Computed values

Within DFT (LDA), Y substituting for Zr (YZr) (site 1 of 2) in ordered Hf0.25Zr0.75O2 [P-4m2] (dopant: Y, 16.7%) (remark: doubtful: the moment doesn't fit the electron count, so bands are partly filled on this k-mesh) is found to have a calculated max. energy gap near EF of 4.118 eV and a calculated ε(lowest unoccupied) − ε(highest occupied) of 0.000 eV.
Within DFT (r2SCAN), a neutral Ti vacancy (site 3 of 5) in BaTi5O11 [P21/c] (68-atom cell) is found to have a mean radial shift ⟨Δr⟩ of the defect's first neighbours (negative if inward) of 0.139 angstrom and a maximum host-atom displacement of 0.455 angstrom.
Within PET-MAD-S 1.6 (machine-learned potential), the YPo (001) surface [Fm-3m] (9.4-Å-thick slab) is found to have a surface energy of 0.25 J/m².
A neutral vacant Ir site (VIr) (6-fold site) in hexagonal Laves phase MgIr2 (iridium-rich, 36 atoms/cell) was studied in MACE-MPA-0 (machine-learned potential), where its E_form equals 1.81 eV.
Within rSCAN, Mo4GaS8 [F-43m] (remark: doubtful: the cells may differ in a second way, such as a distortion that only some of them made, so their differences needn't come from the stated change) is found to have a mean density of states in a window of roughly ±0.4 eV centred on EF of 0.425 states/eV per atom.
P substituting for Se (PSe) (next to 3 Cu and 1 Mn) in Cu6MnWSe8 [P-4m2] (1 out of 16) was studied in hybrid DFT (HSE06), where its calculated ε(lowest unoccupied) − ε(highest occupied) equals 0.150 eV, its total spin magnetic moment of the cell equals 5 μB and its largest local spin magnetic moment μ_spin equals 3.869 μB.
Within DFT (r2SCAN), ordered Hf0.5Zr0.5PtPd2 [P4/mmm] is found to have a cell volume per atom of 16.0 A^3/atom.
SrRh2Sn2 [P4/nmm] was studied in optPBE-vdW (remark: doubtful: it includes the strain energy of another functional's geometry), where its E_f equals -0.62 eV atom⁻¹.
Sb substituting for Te (SbTe) in ordered W0.5Mo0.5Se1.5Te0.5 [P-3m1] (1 out of 8) was studied in HSE06+D3(BJ) (remark: doubtful: the moment doesn't fit the electron count, so bands are partly filled on this k-mesh), where its calculated max. energy gap near EF equals 0.720 eV, its calculated ε(lowest unoccupied) − ε(highest occupied) equals 0.000 eV, its total spin magnetic moment of the cell equals 0.500 μB and its largest local spin magnetic moment μ_spin equals 0.085 μB.
the BaCd (110) surface [Pm-3m] (5.9-Å-thick slab) was studied in DFT (r2SCAN), where its calculated VBM–CBM gap equals 0.00 eV.
the HfMoN2 (100) surface [Pnma] (13.6-Å-thick slab) was studied in DFT (r2SCAN), where its surface energy equals 3.21 J/m².
Within Hartree-Fock, O substituting for S (site 2 of 2) in SrB2S4 [P2/m] (1 in 16) is found to have a calculated max. energy gap near EF of 9.657 eV and a calculated ε(lowest unoccupied) − ε(highest occupied) of 9.657 eV.
Within PBEsol+U+SOC, EuFe2P2 [I4/mmm] is found to have a mean density of states in a window of roughly ±0.2 eV centred on EF of 0.479 states/eV per atom, a largest local spin magnetic moment μ_spin of 6.636 μB and a largest orbital moment magnitude on any atom of 0.100 μB.
Within r2SCAN+D3(BJ)-ATM, Cl substituting for S (ClS) (site 2 of 3) in TaSnS3Se [P3m1] (1 out of 12) is found to have a mean density of states in a window of roughly ±0.4 eV centred on EF of 0.412 states/eV per atom.
Within DFT (LDA), the Cd2HgO3 (010) surface [Imm2] (5.4-Å-thick slab) is found to have an EA of 5.45 eV.
Within DFT-PBEsol, TiSbP3 [Pm] is found to have a mean P–neighbor distance (2 nearest neighbors) of 2.346 angstrom and a mean Sb–neighbor distance (2 nearest neighbors) of 2.543 angstrom.
The (001) surface of PbF3 [Fm-3m] (18.0 Å film) was studied in hybrid DFT (HSE06), where its surface energy equals 0.17 J/m².
the Ti5Ni7 (10-10) surface [P-3m1] (4.1-Å-thick slab) was studied in hybrid DFT (HSE06) (remark: doubtful: it includes the strain energy of another functional's geometry), where its surface energy equals 2.20 J/m².
Within DFT (r2SCAN), ordered ZrSe0.5S0.5 [Pc] is found to have a reflectivity at 589 nm of 46.47 %, a refractive index n (λ = 589 nm) of 3.309 and an imaginary part of the refractive index at 589 nm of 2.482.
Within EAM (force field), Pd2AuCu2 [C2/m] is found to have a lowest zone-centre optic mode frequency (negative when imaginary) of 99.69 cm⁻¹.
the monoclinic HfO2 (100) surface (15.1-Å-thick slab) was studied in DFT (r2SCAN), where its ionization potential equals 7.53 eV.
Within DFT-PBEsol, a (100) film of Sc5GeS5 (about 11 Å thick (on the ordered crystal's own axes), with Y for the outermost Sc) is found to have a vacuum work function of 3.37 eV.
Within DFT-PBEsol, the (101) surface of MgTiAu4 [P4/mmm] (12.7 Å film) is found to have a vacuum work function of 4.74 eV.
Within PBEsol+D3(BJ), Na substituting for Ca (NaCa) in brownmillerite Ca2Al2O5 (1 out of 8) (remark: doubtful: the moment doesn't fit the electron count, so bands are partly filled on this k-mesh) is found to have a total spin magnetic moment of the cell of 0.777 μB and a largest local spin magnetic moment μ_spin of 0.095 μB.